G0W0+BSE run on ZrSi3O8 (Cmmm) finished: n(589 nm) with excitonic effects = 1.926
LAK run on Sn₃P₂Se₆ (P3̄, #147) finished: theoretical E_gap = 0.27 eV
r²SCAN run on Ni₇PtPdFe₃ (Pmmm, #47) finished: crystal density = 10.35 g/cm³, ⟨d_NN⟩ = 2.495 Å, unit cell dimension a = 3.657 Å, b = 3.672 Å, lattice constant c = 10.51 Å, ⟨d_NN⟩ (Pd site, 12-fold coordination) = 2.629 Å
r²SCAN run on Co₅Pt₂Fe₇ (P4/mmm, #123), at 6 GPa finished: average DOS within approximately ±0.4 eV of the Fermi level = 0.521 states/eV per atom, spin polarization around the Fermi energy = -51.74 %, maximum local spin moment = 3.061 μB
CHGNet 0.3.0+D3(BJ) (machine-learned potential) run on Bi₂OS₂ (P4/nmm, #129) finished: atomic volume = 20.9 Å3/atom
MACE-MPA-0 (machine-learned potential) run on NiZr₂HfSi₄ (Pm, #6), -0.75% isotropic strain within the (010) plane finished: atomic volume = 16.2 Å3/atom
r²SCAN run on ordered Ga₀.₄Al₀.₆N (Imm2, #44) finished: electron band mass = 0.27 m0
MVS run on Al₂GaP₂As (P3m1, #156) finished: electron band mass = 0.36 m0